Computed values

formula; symmetry; case; functional; remark; highest-frequency Γ mode without LO–TO splitting [1/cm]
ZnSiN2; R3m; -; PET-MAD-S 1.6 (machine-learned potential); without LO-TO splitting; 1014
rhombohedral SrMgS2; R-3m, no. 166; ε = +2% along [11-20], all other strain components zero; PBE; without LO-TO splitting; 265
rhombohedral Al2PSb; R3m, no. 160; 2 GPa; PBE+D3(BJ); without LO-TO splitting; 434
cubic TiAl2; Fm-3m, no. 225; -; PBEsol; without LO-TO splitting; 326